α-sodium metavanadate(1 1 0) surface, 13.8 Å film; WC; electron affinity: 3.81 eV
Sb$_6$Se$_4$Te$_5$ (space group C2/m, #12), two-dimensional (2D) nanosheet, 1 layer; HISS; electron affinity: 4.51 eV
MgTeMoO$_6$ (space group P2$_1$2$_1$2, #18), two-dimensional (2D) nanosheet, 1 layer; r²SCAN+rVV10; electron affinity: 4.75 eV
K2MnI5 (space group I4mm), (100) surface, 4.2 Å film; DFT-r2SCAN; electron affinity: 5.46 eV